[DFT (r2SCAN)] MnBi3S6 (P2_1/m, #11): convex hull distance ΔE_hull = 62 meV per atom, crystal binding energy relative to isolated atoms = 3.27 eV per atom, ρ_calc = 5.87 g/cm3, formation energy E_f calculated with spin–orbit coupling (SOC) = -0.397 eV per atom
[DFT (r2SCAN)] BaSrPdO3 (C2/m): Bader partial charge averaged over Ba sites = 1.49 e, Bader partial charge averaged over Sr sites = 1.58 e, Bader partial charge averaged over Pd sites = 0.72 e, Bader partial charge averaged over O sites = -1.26 e
[r2SCAN shifted to the HSE06 gap] Li3Hg2SbO6 (C2/m): refractive index along c* at a wavelength of 589 nm = 2.06, refractive index along the a axis at 589 nm = 2.17, refractive index at 589 nm for light polarized along b = 2.25
[hybrid DFT (HSE06)] HgCu2GeSe2S2 (C2, #5): calculated band-gap energy = 0.76 eV
[DFT (r2SCAN)] CuAu3ZnGa (P21/m): formation energy per atom = -0.13 eV per atom
[r2SCAN+rVV10] Ta2Ba3S8 (R-3m, #166): elastic tensor component C11 = 60.8 GPa, elastic tensor component C12 = 27.3 GPa, elastic tensor component C13 = 30.5 GPa, elastic tensor component C33 = 102 GPa, elastic tensor component C44 = 14.0 GPa, elastic tensor component C14 = 0.3 GPa
[DFT (r2SCAN)] Zn4PdSc5 (P4/mmm, #123): density of states at the Fermi energy = 0.69 per eV per atom
[DFT (r2SCAN)] Pt2CoZr5 (Pbam, #55): imaginary part of the dielectric constant due to interband transitions at 3 eV = 15, imaginary part of the dielectric constant due to interband transitions at 5 eV = 9.5
[DFT (r2SCAN)] Y2ZrGaN (P4/mmm): ħω_p = 3.39 eV, rms electron group velocity at EF = 4.85 ×10⁵ m/s, ρ0 × λ = 21.3 ×10⁻¹⁶ Ω m², min. plasma freq. = 3.35 eV, max. plasma freq. = 3.41 eV, product of resistivity and electron mean free path along the most favourable axis = 20.9 ×10⁻¹⁶ Ω m²
[DFT (r2SCAN)] Ga3In4Sr (P4/mmm, #123): shortest Ga–Ga distance = 2.48 angstrom, dNN(In–Ga) = 2.82 angstrom, dNN(Sr–In) = 3.59 angstrom
[r2SCAN+rVV10] Ga2ZnTe3Se (P1, #1): dNN(Ga–Se) = 2.44 angstrom, dNN(Zn–Se) = 2.48 angstrom, dNN(Ga–Te) = 2.62 angstrom
[r2SCAN+rVV10] SnSc4SbTe2 (P2/m, #10): ρλ product along the least favorable axis = 27.1 ×10⁻¹⁶ Ω m²
[DFT (r2SCAN)] AuPd2NiBa6 (R3, #146) (remark: metallic, and in good metals electrons carry most of the heat): B/G = 2.21, longitudinal sound velocity = 2.46 km/s, transverse speed of sound = 1.31 km/s, average speed of sound = 1.46 km/s, characteristic Debye temperature Θ = 127 K, minimal lattice thermal conductivity (k_min) = 0.24 W/m·K
[DFT (r2SCAN)] Pd2As2O7 (C2/c, #15): m*h,b = 9.2 mₑ, effective mass of holes at an angle of 13° to [10−1] = 14 mₑ, effective mass of holes at an angle of 14° to [101] = 15 mₑ
[r2SCAN+U] rubidium hexafluorocobaltate(III) (Rb3CoF6) (C2/m, #12): ρ_calc = 3.91 g/cm3
[DFT (r2SCAN)] Ta4Zr3 (I4/mmm, #139): CIE 1976 lightness = 79, a* coordinate in CIELAB color space = 4, color parameter b* = 9, CIELAB chroma = 10
[DFT (r2SCAN)] Sc4GeC2As (P-6m2, #187) (remark: metallic, and in good metals electrons carry most of the heat): B/G = 1.54, longitudinal sound velocity = 6.90 km/s, transverse speed of sound = 4.07 km/s, average speed of sound = 4.51 km/s, characteristic Debye temperature Θ = 528 K, minimal lattice thermal conductivity (k_min) = 1.3 W/m·K
[DFT (r2SCAN)] Pd2MgTb2 (P4/mbm, #127): 450 nm reflectance = 47 %, 550 nm reflectance = 54 %, 633 nm reflectance = 56 %, 650 nm reflectance = 58 %
[r2SCAN+rVV10] Al5Sb3Te3 (Pmm2, #25): electron mass parallel to the a-axis = 0.28 mₑ, electron mass parallel to the c-axis = 0.52 mₑ, me*[010] = 0.54 mₑ
[DFT (r2SCAN)] OsDyB2 (Pnma, #62): elastic tensor component C11 = 376 GPa, elastic tensor component C12 = 93.4 GPa, elastic tensor component C13 = 140 GPa, elastic tensor component C22 = 432 GPa, elastic tensor component C23 = 160 GPa, elastic tensor component C33 = 386 GPa
[DFT (r2SCAN)] SrIn2P4O14 (C2/c, #15): m*h,b = 3.1 mₑ, mh* along c = 9.7 mₑ
[DFT (r2SCAN)] PtAsSe (P213): number of 4p electrons per selenium atom in filled states = 4.3, DOS-weighted average of E − EF over occupied Se 4p states = -4.74 eV
[DFT (r2SCAN)] MgMnIr4Ga2 (P4/mmm): density of states at the Fermi energy = 0.37 per eV per atom
[r2SCAN+rVV10] ordered CsMg0.5Zn0.5P (Ibam, #72): mh* along c = 0.50 mₑ, hole eff. mass (a direction) = 0.56 mₑ, m*h,b = 29 mₑ
[DFT (r2SCAN)] AuPt2Sc (P4/mmm, #123): imaginary part of the dielectric constant due to interband transitions at 0.5 eV = 0.02, imaginary part of the dielectric constant due to interband transitions at 0.75 eV = 0.82, imaginary part of the dielectric constant due to interband transitions at 1 eV = 9.7, imaginary part of the dielectric constant due to interband transitions at 1.25 eV = 20, imaginary part of the dielectric constant due to interband transitions at 1.5 eV = 29, imaginary part of the dielectric constant due to interband transitions at 2 eV = 49
[r2SCAN+U] V2CaBa2Si4O14 (P1, #1): density of states effective mass for electrons = 9.7 mₑ, CB effective density of states at room temperature = 7.6e+20 per cm³, energy separation to the next conduction band of the same spin = 0.44 eV, energy offset to the CBM of the other spin channel = 0.02 eV, effective mass of a hole (m*h) = 33 mₑ, hole DOS effective mass = 15 mₑ
[DFT (r2SCAN)] Mg2Pd2In (R-3m): ρλ product along the least favorable axis = 14.3 ×10⁻¹⁶ Ω m²
[DFT (r2SCAN)] GaZn2Au2 (Pmmn, #59): Bader partial charge averaged over Au sites = -0.84 e, Bader partial charge averaged over Zn sites = 0.54 e, Bader partial charge averaged over Ga sites = 0.61 e
[r2SCAN+rVV10 shifted to the HSE06 gap] Ra2H2Po (I4/mmm, #139): refractive index perpendicular to the c axis at 589 nm = 2.54, RI at 589 nm (along c) = 2.60
[r2SCAN+rVV10] UFrSe2 (P6_3/mmc, #194): calculated energy gap Eg in the insulating spin channel = 2.78 eV
[r2SCAN + SOC] BaCdGaF7 (C2/c): energy separation of the spin-split valence bands = 0.00 meV, valence-band spin-splitting coefficient α = 0.00 eV Å, spin-splitting energy ΔE (CB) = 0.00 meV, CB spin-splitting coefficient α = 0.00 eV Å
[DFT (r2SCAN)] SnNiMg (F-43m, #216): orbital-resolved DOS at EF for Ni 3d (eV⁻¹ per Ni atom) = 0.54, orbital-resolved DOS at EF for Sn 5s (eV⁻¹ per Sn atom) = 0.051, orbital-resolved DOS at EF for Sn 5p (eV⁻¹ per Sn atom) = 0.67